First-principles data

formula, space group, case, theory, calculated electronic band gap [eV]
orthorhombic ordered Sn0.5Ge0.5O2, "Cmmm, #65", -, revPBE0, 3.84
tetragonal SnInCu6, "P4/mmm, #123", 1 + 1 superlattice, hybrid DFT (HSE06), 0.00